Simulation summary

Q: What does RPBE on r²SCAN geometries give for solute W atoms in NbN [#187] (element-rich limits at μi = μi(pure element) or where a vacancy formation energy reaches zero, other compounds neglected) (remark: the same calculation in r2SCAN missed its lab check)?
A: The activation energy for Nb-vacancy-mediated diffusion at equilibrium under Nb-rich conditions, referenced to the most stable site is 6.08 eV and the N-rich equilibrium activation enthalpy of diffusion via V_Nb, with its most stable site as the zero of energy is 4.17 eV.

Task: estimate the PBEsol on r²SCAN geometries result for solute Cu atoms in Nb4N3 [#139] (element-rich limits at μi = μi(pure element) or where a vacancy formation energy reaches zero, other compounds neglected) (remark: the same calculation in r2SCAN missed its lab check).
Answer: activation energy for Nb-vacancy-mediated diffusion at equilibrium under Nb-rich conditions, referenced to the most stable site 5.42 eV and N-rich equilibrium activation enthalpy of diffusion via V_Nb, with its most stable site as the zero of energy 3.38 eV

Q: What does r2SCAN give for solute Al atoms in Nb2N [#162] (element-rich limits at μi = μi(pure element) or where a vacancy formation energy reaches zero, other compounds neglected) (remark: this method missed its lab check)?
A: The activation energy for Nb-vacancy-mediated diffusion at equilibrium under Nb-rich conditions, referenced to the most stable site is 5.90 eV and the N-rich equilibrium activation enthalpy of diffusion via V_Nb, with its most stable site as the zero of energy is 4.32 eV.